At the r2SCAN level, the strontium calcium zinc phosphide SrCa₃Zn₂P₄ [Amm2, orthorhombic] shows a V/N of 27.0 Å³ per atom.